First-principles data

With DFT (PBEsol), we obtain for ordered InTa0.25Nb0.75O4 (#5) a ΔEf of -2.34 eV/atom. Calculations on a neutral Co-on-Ti antisite in TiMnCoGa (F-43m) (32-atom cell, from the pure elements) with DFT (r2SCAN) (remark: doubtful) yield a formation energy of 0.60 eV.